{"compound": "orthorhombic MgSiN2", "space_group": "Pna21", "system": "+1.2% uniaxial strain along [010]", "method": "PBEsol", "frequency of the lowest Γ-point optical mode (negative values denote imaginary frequencies) [cm^-1]": 213.9}
{"compound": "trigonal ordered In₀.₅Ga₀.₅P₀.₅As₀.₅", "space_group": "P3m1", "system": "under biaxial strain of -2.4% in the (0001) plane", "method": "GFN1-xTB (tight binding)", "frequency of the lowest Γ-point optical mode (negative values denote imaginary frequencies) [cm^-1]": 34.17}